At the DFT-r2SCAN level, the hop of a host Al atom into an adjacent Al vacancy in PtAl [P213] (3.02 Å jump with fractional vector -0.19, 0.31, 0.5) (remark: not checked against measurements) shows a migration barrier of 1.03 eV.
According to DFT-r2SCAN, a freestanding 1.11-nm-thick (111)-oriented thin film of Ir [Fm-3m] (5 atomic layers, with 7.8 O atoms/nm² adsorbed in an ordered layer on the top face, 300 K, current along [1-21]) (remark: not checked against measurements) has a ballistic conductance per unit width for a Fermi level shift of -0.2 eV of 21.1 G₀/nm, a ballistic conductance per unit width for a Fermi level shift of -0.1 eV of 21.1 G₀/nm, a ballistic conductance per unit width for a Fermi level shift of +0.1 eV of 20.8 G₀/nm and a ballistic conductance per unit width for a Fermi level shift of +0.2 eV of 18.9 G₀/nm.